free-standing (101) slab of tetragonal (P42/nmc) ZrO2 with 6 cation layers, indexed on a 3.6 × 3.6 × 5.2 Å cell, bare, doped with 1 Mg for Zr and 1 O vacancy per 45 Å² cell, dopants in the middle layers by one-shot HSE06 on r2SCAN+rVV10 orbitals and geometries (remark: not checked against measurements; the doped film is only metastable; includes a rearrangement of a face) -> energy of solution of Mg from B1 MgO, releasing monoclinic ZrO2 1.070 eV per Mg
Bi3SbTe6 [R-3m], interstitial Mo, an ordered alloy by DFT-HSE06 -> nearest-neighbor Mo-Te distance (charge state +3) 2.82 Å, nearest-neighbor Mo-Sb distance (charge state +2) 2.75 Å, nearest-neighbor Mo-Sb distance (charge state +1) 2.74 Å, nearest-neighbor Mo-Sb distance (charge state 0) 2.62 Å
a shorted capacitor of polar (Pca21) Hf0.5Zr0.5O2 (001) between Si-ended CoSi2(001) electrodes, 8 cation planes thick, ordered alloy, fluorite-type CoSi2 strained to fit the film, abrupt single-domain model, polarization counted from cubic fluorite, with 1/2 O added for each outermost cation at its top interface, polarized toward the top interface, planes counted from the interface that the polarization points away from by r2SCAN+rVV10 (remark: not checked against measurements; the electrode is strained by up to 5.1%) -> average cation charge from Bader analysis in cation layer 1 2.58 e, average cation charge from Bader analysis in cation layer 2 2.67 e, average cation charge from Bader analysis in cation layer 3 2.67 e, average cation charge from Bader analysis in cation layer 4 2.67 e, average cation charge from Bader analysis in cation layer 5 2.67 e, average cation charge from Bader analysis in cation layer 6 2.67 e
α-cristobalite SiO2(101) with surface densities of 2.4 × 10^14 cm⁻² OSiMe3 and 2.4 × 10^14 cm⁻² OH, etch step (*O)Si(CH3)3 + HF(g) + H2O(g) → *OH + H2O(g) + SiF(CH3)3(g) (HF breaking the last Si-O back bond, with H2O as the proton's relay), 1.63 nm² cell by transition-state theory on rev-vdW-DF2//r2SCAN+rVV10 (remark: r2SCAN+rVV10 missed its lab check on barriers) -> log10 of the unimolecular rate constant in s⁻¹ at 25 °C, adsorbed state to transition state -15.9, log10 of the unimolecular rate constant in s⁻¹ at 250 °C, adsorbed state to transition state -4.1, log10 of the unimolecular rate constant in s⁻¹ at 600 °C, adsorbed state to transition state 2.2
baddeleyite (zirconia), complex formed by Ge on the Zr site and C on the O site, charge +1, spin 1/2, on the O site with 4 Zr at a mean 2.21 Å, about C1 symmetry, nucleus: O with 1 C at 1.41 Å and 3 Zr at 2.15 to 2.43 Å, 1.41 Å from the atom with the most spin by r2SCAN on HSE06 geometries (remark: this charge is never the stable one) -> oxygen-17 quadrupole coupling constant (QCC) -7.30 MHz, Voronoi atomic spin population ρ 0.123 electrons
F-for-H exchanged 4H-SiC(000-1) (1.0 per nm²) starting from one H on every top C, 0.98 nm² cell by r2SCAN+rVV10 (remark: on the hexagonally stacked one of this polytype's two terraces) -> back-bond scission count per cell 0
the second transition state in the aqueous cleavage of the Zr-N bond of ZrF3-NH2 (a cluster model of the oxidised surface of a nitride of Zr) by H2O2 (keeping its O-O bond), 3 further explicit waters, etchant at 1 mol/L, a path on which the metal first binds the new group; at this point: 3 H transfers by ωB97M-V/SMD//B3LYP-D4 -> bond order (Wiberg) of the Zr–N linkage to the departing fragment 0.32, IAO atomic charge at the Zr centre 1.83 e, IAO charge on the leaving N -0.81 e
amorphous InGaZnO4 with 6.9 OH/nm², band of the bend of OH bonded to Ga (the higher in wavenumber of 2 such; one mode per cell) at the reacting site before the step O-H* + AlMe3 → O-AlMe2* + CH4, 1.2 nm² cell by rev-vdW-DF2 (remark: such values missed their lab check in r2SCAN+rVV10; one small patch, and a learned potential made the glass) -> wave number (harmonic) 872 cm-1
aqueous-phase deprotonation step [Hf(C3H2O4)2(H2O)3] → [Hf(C3H2O4)2(OH)(H2O)2]⁻ + H⁺, ligand, in any protonation state: malonate by ωB97M-V/C-PCM//B3LYP-D4 with no outer waters and a literature proton hydration energy (remark: the same calculation in ωB97M-V/SMD missed its lab check) -> negative base-10 logarithm of the acid dissociation constant at 25 °C -5.0
amorphous Si2N2O, reaction Si-N + HCl → Si-Cl + H-N of one molecule with one Si-N bond, at one 1.73 Å bond picked for a low transition state, with the attacked Si bonded to 1 O and 3 N, and the leaving N to 3 Si at angles of 93° and 156° to the bond by r2SCAN+rVV10 (remark: a learned potential made the glass; rough, as the saddle's unstable mode wasn't resolved; the attacked bond doesn't fully break; a higher saddle may lie on the way) -> ZPE(TS) − ZPE(free gas) − ZPE(empty glass) 0.08 eV
In-Ga-O in the amorphous phase (In:Ga at. ratio 2:1), Ga atom (bonded to 4 O; 3.91 Å from the defect) at an O vacancy holding two H (charge +2; as one H on metal and a hydroxyl; the missing O was bonded to 1 In and 2 Ga; nearest metals Ga at 1.8 Å, Ga at 2.0 Å, In at 2.6 Å, In at 3.3 Å and In at 3.3 Å) by DFT-r2SCAN (remark: such values missed their lab check; a learned potential made the glass; includes a lasting rearrangement of the glass) -> ⁷¹Ga QCC (C_Q) 21.3 MHz, ηQ 0.48
clean Al(111), reaction Ti(NMe2)3* → Ti(NMe2)2* + NMe2* (further dissociation; following Ti(NMe2)4 → Ti(NMe2)3* + NMe2*; the grafted Ti is bonded to three Al of the surface), 1.10 nm² cell by transition-state theory on rev-vdW-DF2//r2SCAN+rVV10 (remark: not checked against measurements; a structure isn't fully relaxed) -> log10[k(100 °C)/s⁻¹] 3.1, log10[k(200 °C)/s⁻¹] 5.1, log10[k(300 °C)/s⁻¹] 6.4, log10[k(400 °C)/s⁻¹] 7.3